Computed values

* gas-phase reaction Al(C2H5)3 → Al(C2H5) + CH3CH2CH2CH3: optB88-vdW//PBE0-D3(BJ) (remark: not checked against measurements) ΔH_rxn at 298 K 113.4 kJ mol⁻¹
* gas-phase reaction CHCNH2 → CHCNH + H: a collision-limit estimate on CCSD(T)//PBE0-D3(BJ) with Lindemann falloff (remark: not checked against measurements) decadic logarithm of the maximum rate coefficient in s⁻¹ at 300 °C in 100 Pa of N2 -17.6
* gaseous CClI3, name: chlorotriiodomethane: ωB97M-V//ωB97X-D3(BJ) I 5p contribution to the orbital occupied by the extra electron at the optimized anion geometry 55 %, C 2p contribution to the orbital occupied by the extra electron at the optimized anion geometry 20 %, C 2s contribution to the orbital occupied by the extra electron at the optimized anion geometry 16 %, Cl 3p contribution to the orbital occupied by the extra electron at the optimized anion geometry 5 %, RMS orbital radius of the additional electron in the relaxed negative ion 2.4 Å
* amorphous In-Ga oxide (In:Ga = 1:1), O atom (bonded to 1 In and 2 Ga at 1.85 to 2.11 Å), defect-free, quenched sample 2: r2SCAN with semicore states (remark: such values missed their lab check; a learned potential made the glass) C_Q(¹⁷O) 4.87 MHz
* Si (Fd-3m), ordered alloy with In on 1 of 16 Si sites, neutral Si15In cell of symmetry F-43m, in shear on (111) along [11-2], other stresses relaxed: DFT (PBEsol) (remark: not checked against measurements; earlier instabilities weren't tested) τ_ideal (true shear stress, first peak) 5.36 GPa, engineering shear strain γ at the ideal shear strength 28 %, solute-induced relative change in the ideal shear strength (ISS) of the host -20.0 %
* hydroxylated m-HfO2(-111) surface (OH coverage: 2.3 nm⁻² terminal, 2.3 nm⁻² bridging), band of the rock of CH3 bonded to N (the highest in wavenumber of 3 such; one mode per cell) at the reacting site after the step O-H* + SiMe2(NMe2)2 → O-SiMe2(NMe2)* + HNMe2, in-plane cell area of 1.3 nm²: rev-vdW-DF2 (remark: not checked against measurements; the product may have lower forms) IR band intensity per simulation cell (electric field along the surface normal) 1.4 km/mol
* nitrogen substituting for oxygen in amorphous indium zinc oxide with In:Zn = 1:1, O site originally coordinated by four In atoms at 2.08, 2.09, 2.26 and 2.33 Å: r2SCAN meta-GGA (remark: a learned potential made the glass; not checked against measurements, and a related check on crystals missed; one site in one model; includes a lasting rearrangement of the glass) transition level ε(-/+) measured from the VBM 0.38 eV
* interstitial oxygen in amorphous indium gallium zinc oxide (In:Ga:Zn = 4:1:1), site whose q = 0 relaxed structure is a peroxide, In–O distances 2.15 and 2.37 Å to one O and 2.15, 2.28 and 2.38 Å to its partner: HISS (remark: a learned potential made the glass; not checked against measurements, and a related check on crystals missed; a single hole may be bound too weakly; one site in one model) transition level ε(-/0) measured down from the CBM 0.20 eV, transition level ε(2-/-) measured down from the CBM 1.31 eV, transition level ε(-/0) measured from the VBM 2.89 eV, transition level ε(2-/-) measured from the VBM 1.78 eV
* wurtzite AlN with 25% Zn and 25% Zr on the cation sublattice, stress-free, Al24Zn12Zr12N48 SQS supercell, one configuration: r2SCAN meta-GGA (remark: not checked against measurements) unit-cell dimension a 3.292 Å, cell length c 5.080 Å
* Ru/o-Hf0.5Zr0.5O2/Ru stack in short circuit ((111)-oriented Pca2_1 film, (0001)-oriented metal), 6 cation planes thick, ordered alloy, hcp Ru strained to fit the film, abrupt single-domain model, polarization counted from cubic fluorite, with 1/2 O added for each outermost cation at its top interface, polarized away from the top interface, planes counted from the interface that the polarization points away from: r2SCAN+rVV10 (remark: not checked against measurements) Bader charge averaged over the cations in cation plane 1 2.64 e, Bader charge averaged over the cations in cation plane 2 2.68 e, Bader charge averaged over the cations in cation plane 3 2.67 e, Bader charge averaged over the cations in cation plane 4 2.67 e, Bader charge averaged over the cations in cation plane 5 2.67 e, Bader charge averaged over the cations in cation plane 6 2.53 e
* unimolecular decomposition of WH2F(g) to WHF(g) and H(g): CCSD(T)//ωB97X-D3(BJ) (remark: not checked against measurements) bond dissociation energy D_0 3.01 eV
* conversion of ZnI* + H* to Zn* + HI* over the copper (111) surface: harmonic transition-state theory on rev-vdW-DF2 (remark: this method missed its lab check on barriers; only an estimate, as no saddle converged) log10 of the reverse rate constant in s⁻¹ at 300 °C, per site at unit coverages 12.5
* beta-silicon nitride (P63/m, hexagonal), As at the Si position, net spin moment: 1 μB for charge 0, 0 μB for charge -1, metastable defect configuration for charge -1: DD-r2SCAN (remark: one charge is never the lowest (negative U); one vibration describes it poorly; from an extrapolated curve; such barriers missed their lab check, and real ones can be far lower) classical barrier to hole trapping by the defect in charge state -1, from configuration-coordinate curves 2.48 eV
* acetic acid-assisted cleavage of the Si-Si bond in the Si model cluster SiH(SiH3)2-SiH3 by HF in water, 1 M pre-complexed etchant, +3 explicit H2O, associative route: LC-ωPBE-D3(BJ)/SMD//B3LYP-D4 (remark: this method missed its lab check; the change with temperature is unreliable) base-10 logarithm of the per-bond Eyring rate in s⁻¹ at 80 °C and a pre-associated etchant concentration of 1 mol L⁻¹ -8.9
* wurtzite ZnO, (0001) film at +2% biaxial strain: r2SCAN meta-GGA (remark: not checked against measurements) k_t² 13.2 %
* decomposition of surface-bound CHOH to surface-bound CH and OH on silicon-terminated NiSi2(111): RPBE//rev-vdW-DF2 barrier height from the adsorbed reactant to the transition state 0.78 eV
* reaction NiCp2* → Ni(cyclo[CCHCHCHCH])(Cp)* + H* on Ni/Si-terminated NiSi(111): rev-vdW-DF2 C-H bond length in the transition state (breaking bond) 1.59 Å, imaginary frequency of the transition state (magnitude, rigid slab) 694 cm⁻¹, Bader charge on the adsorbate in the transition state (net) -1.33 e, ZPE(TS) − ZPE(reactant state) -0.16 eV
* SiH2(CH3)2* fragmentation step giving SiH2CH3* + CH3* on an Ir(111) slab: rev-vdW-DF2 (remark: this method missed its lab check; it probably has a faster way to split; no saddle was found on the path; a reactant or product has no intact minimum; further bonds break past the saddle) apparent activation energy along the proposed path, relative to the reactant in the gas phase -0.31 eV
* H3PO4-mediated Si–O bond scission in aqueous Si(OH)3-OHf(OH)3 (a molecular model of hafnium silicate), 3 additional explicit water molecules, 1 M etchant, associative mechanism: r2SCAN-D4/SMD//B3LYP-D4 (remark: this method missed its lab check; the metal has fewer neighbors than in many solids, so may react far more easily than its film; the metal may hold too few waters; forms with a further bridge, which can be much lower, were left out) free energy of activation ΔG_act (25 °C, max. rise from reactants or any prior minimum) 65.7 kJ mol⁻¹, log10 k (Eyring, per bond, k in s⁻¹, 25 °C, 1 M etchant) 1.3
* perovskite compound SrTiO3, film orientation: (001), biaxial strain: -2%, SG: I4cm: r2SCAN+rVV10 (remark: not checked against measurements) ECoN(Ti) 5.8, maximum atomic displacement of Ti relative to its ideal position 0.11 Å, maximum atomic displacement of O relative to its ideal position 0.23 Å
* single Mo adatom on Zr-substituted Ta(110) (Zr in 1/4 of the top layer): transition-state theory on PBEsol with r2SCAN+rVV10's prefactor (remark: not checked against measurements; the added element's arrangement is assumed) adatom hop rate per path along the easy diffusion direction at 25 °C 2.2e-11 s⁻¹, adatom hop rate per path along the easy diffusion direction at 100 °C 1.1e-06 s⁻¹, adatom hop rate per path along the easy diffusion direction at 250 °C 0.25 s⁻¹, adatom hop rate per path along the easy diffusion direction at 400 °C 230 s⁻¹
* gas-phase ion-pair dissociation e⁻ + RuI2(CO) → RuI(CO)⁺ + I⁻ + e⁻: PBE0-D3(BJ)//ωB97X-D3(BJ) (remark: not checked against measurements) thermochemical threshold at 0 K 7.65 eV
* gas-phase dissociative ionization e⁻ + PH(NHMe)2 → P(NHMe)2 + H⁺ + 2 e⁻: B2GP-PLYP-D3(BJ)//ωB97X-D3(BJ) (remark: not checked against measurements) thermochemical threshold at 0 K 16.78 eV
* reaction 13 Al(C2H5)3(g) + 3 TiF4(g) → Ti3Al(s) + 12 Al(C2H5)2F(g) + 15/2 C2H4(g) + 15/2 C2H6(g): RPBE//rev-vdW-DF2 (remark: this method missed its lab check, putting depositions too far uphill) reaction energy (electronic) -0.92 eV, reaction free energy at 200 °C with each gas at 1 bar -8.38 eV, reaction free energy at 300 °C with each gas at 1 bar -9.88 eV, reaction free energy at 400 °C with each gas at 1 bar -11.33 eV
* a-InGaZnO4 cooled at a rate of 270 × 10¹² K/s, O atom (bonded to 1 In, 1 Ga and 1 Zn at 1.82 to 2.11 Å), melt-quench model no. 6, without defects: r2SCAN meta-GGA (remark: such values missed their lab check; a learned potential made the glass) C_Q(¹⁷O) 5.43 MHz, ηQ 0.34
* free pair of neutral germanium and hafnium atoms, pair energy minus the sum of the isolated-atom energies, lowest state found: scalar-relativistic r2SCAN (remark: not checked against measurements) interaction energy ΔE_int at 0.8 Å 459.7 eV, interaction energy ΔE_int at 0.9 Å 279.0 eV
* AlN(0001), with NH2 on three in four of the top Al atoms and NH3 on the rest, F atom (in C4HF5; bonded to C; F-C 1.39 Å; one of 3 alike) of reacted hexafluorobutadiene (split into C4HF5 (with H from the slab, on N) and F (with no bond to the surface)), coverage 1.00 per nm²: r2SCAN on r2SCAN+rVV10 geometries (remark: the slab has an unscreened polarization field; other products may be lower) Q_Bader of F (ground state) -0.66 e, Bader charge on core-ionised F, counting the hole's positive charge 0.05 e, screening electrons gained by the adsorbate with the core hole (Bader count, which overstates charge transfer) 0.38, spread of the F 1s initial-state shifts across like atoms (highest minus lowest) 0.35 eV
* wurtzite-phase Al0.67Sc0.33N (0001) layer between two grounded Ti-terminated TiN (111) contacts, 8 cation planes thick, ordered alloy with zigzag chains of the rarer cation, rock-salt TiN strained to fit the film, abrupt single-domain model, with 1 N added for each outermost cation at its top interface, polarized away from the top interface: TASK on r2SCAN+rVV10 geometries (remark: not checked against measurements; the electrode is strained by up to 5.6%; an electrode reconstructed) normal component of the electric field within the film (negative if directed against the polarisation) -2.9 MV/cm
* gaseous ScCp2Cl: PBE0-D3(BJ) shortest Sc–C(ligand) distance from the central Sc 2.454 Å, longest distance from the central Sc to a coordinated C 2.469 Å, Sc-L bond length (L = Cl donor atom, central Sc) 2.364 Å, IAO atomic charge at the Sc centre 1.29 e, QTAIM charge on the central Sc atom 1.85 e
* S substituting for Si at the coincidence interface of B20 CoSi(001) with Ru(0001), one impurity atom per 0.96 nm², near-coincidence match of 5:15 surface cells, in-plane rotation 11.6°, misfit accommodated by straining the ruthenium 2.5% and -1.4%: DFT (PBEsol) (remark: the same calculation in r2SCAN missed its lab check; an idealized interface, with no sites tried inside the Ru; the interface was relaxed in a higher electronic state; the conductor would break within itself first) Rice-Wang strengthening energy per solute atom (positive = strengthening, negative = embrittling), solute remaining on the CoSi surface -1.07 eV
* regular network O atom close to the interface of amorphous Al2O3 on amorphous InGaZn4O7, 2.2 Å into the amorphous InGaZn4O7 from interface 1, total charge +1, reaction: O-H → H on another O, sought towards the channel's middle: r2SCAN meta-GGA (remark: one path at one site in one model; only H's modes are counted; not checked against measurements) zero-point energy correction to the forward activation energy, with hydrogen -0.145 eV, ZPE correction to Ea,fwd with D in place of H -0.102 eV, zero-point energy correction to the reverse barrier for hydrogen -0.144 eV, ΔZPE of the reverse barrier with deuterium -0.102 eV, reaction ZPE change, products minus reactants, with ¹H -0.001 eV, zero-point vibrational energy (ZPVE) correction to the energy of reaction, deuterium case -0.001 eV
* gaseous GaH3(C2H4)⁻, doublet, anion of: (ethylene)trihydridogallium: ωB97X-D3(BJ) stockholder (Hirshfeld) charge on Ga 0.09 e, Hirshfeld net atomic charge of each hydrogen atom bonded only to the central gallium atom -0.22 e, sum of Hirshfeld atomic charges over the ethylene ligand -0.43 e, Ga Hirshfeld spin population 0.10, Hirshfeld spin density on each terminal H of the central Ga atom 0, Hirshfeld spin population on the ethylene ligand 0.87